With HSE06 hybrid DFT, we obtain for AlInIr2Mg2Ti2 (space group P-4m2, no. 115) an onset energy of strong light absorption (abs. coeff. 10/μm) of 1.943 eV, a 589 nm reflectivity of 49.70 %, a n at 589 nm of 5.595, an absorption index k at 589 nm of 1.000, a n at 193 nm of 1.974 and an absorption index k at 193 nm of 2.738.